Simulation summary

When Fe<sub>i</sub> in indium gallium zinc oxide in R3m, rhombohedral (ordered structure, charge state +3, 5 unpaired electrons, free-carrier scattering neglected, defect concentration 1 × 10²⁰ cm⁻³) is calculated with r2SCAN + T-matrix and Boltzmann transport (remark: this method missed its lab check on dopants that give free carriers; the defect's scattering is probably a little low; leaves out scattering by the defect's spin or reorientation; the real, disordered material conducts heat much less well), the defect contribution to the mean phonon scattering rate at 1.5 THz is 9.3 ns⁻¹.
We ran HSE06 (partly with r2SCAN force constants) + T-matrix and Boltzmann transport on Ga<sub>C</sub> in 4H-silicon carbide in P6<sub>3</sub>mc, hexagonal (4H polytype, C(h) site, neutral charge state, 1 unpaired electron, defect concentration 1×10²⁰ cm⁻³) (remark: the same calculation in r2SCAN missed its lab check; leaves out scattering by the defect's spin or reorientation; rough, as its electronic state depends on the k-points) and found that its defect contribution to the mean phonon scattering rate at 2 THz is 4.8 ns⁻¹, its defect contribution to the mean phonon scattering rate at 3 THz is 80 ns⁻¹, its defect contribution to the mean phonon scattering rate at 4 THz is 340 ns⁻¹, its defect contribution to the mean phonon scattering rate at 6 THz is 240 ns⁻¹, its defect contribution to the mean phonon scattering rate at 8 THz is 190 ns⁻¹ and its defect contribution to the mean phonon scattering rate at 12 THz is 140 ns⁻¹.